Computed values

Crystal  Symmetry  Case  Method  Energy relative to the unstrained structure [meV per atom]  Average of the two in-plane principal stresses (tension taken as positive) [GPa]
ZnGeP₂  P4̄m2, tetragonal  +3% biaxial (001) strain at constant perpendicular cell length  DFT (PBEsol)  17.99  4.960